According to r²SCAN+rVV10, the band of the bend of OH bonded to Si (mixed with the Si-O stretch of OH bonded to Si; motion of the slab's own bonds; the lower in wavenumber of 2 such; 4 modes per cell) at the reacting site after the step O-H* + MoOCl4 → O-MoOCl3* + HCl on OH-terminated α-cristobalite SiO2(101) with 4.9 single Si-OH groups per nm² (1.6 nm² per periodic cell) (remark: not checked against measurements; the product may have lower forms) has an absolute IR intensity A per cell (E-field perpendicular to the surface) of 200 km/mol.